Y$_5$AgZn$_2$ (Fmmm), Lu substitutional on Y (15-fold site), 1 in 20 / PBEsol / substitution energy: 0.08 eV
chalcopyrite cadmium germanium arsenide, Sr substitutional on Cd, 1 in 8 / r2SCAN / substitution energy: -0.65 eV
tetragonal SrTiO3 (I4/mcm), C substituting for O (4-fold site), 1 in 24 / HSE06 / substitution energy: 8.60 eV
WP2 (C2/m), Sn substituting for P (8-fold site), 1 in 24 / r2SCAN / substitution energy: 1.76 eV
YRh$_6$Si$_4$ (P$\bar{6}$m2), Pd substitutional on Rh (4-fold site), 1 in 18 / SevenNet-l3i5 (machine-learned potential) / substitution energy: 0.23 eV
Mg$_2$AuAg (Fm$\bar{3}$m), Cd substitutional on Au, 1 in 16 / r2SCAN (remark: doubtful) / substitution energy: 1.17 eV
RbK2LaBr6 (R3), Ba_La, 1/4 substitution / r2SCAN+D3(BJ)-ATM / substitution energy: 3.06 eV
ordered Ge$_{0.125}$Si$_{0.875}$ (P2/c), C substitutional on Ge, 1 in 4 / PBEsol / substitution energy: 1.06 eV
ZnIn$_3$AsTe$_4$ (P1), Cu substitutional on Zn, 1 in 4 / PBEsol / substitution energy: 1.02 eV
A15 V3Au (Pm-3n), Pd substituting for Au, 1 in 8 / r2SCAN / substitution energy: -0.78 eV
A15 Mo3Si (Pm-3n), Li substituting for Si, 1 in 8 / r2SCAN+rVV10 (remark: doubtful) / substitution energy: 2.16 eV
Ag$_6$SnSb (P4/mmm), Ga substitutional on Sn, 1 in 4 / BEEF-vdW (remark: doubtful: it includes the strain energy of another functional's geometry) / substitution energy: 0.11 eV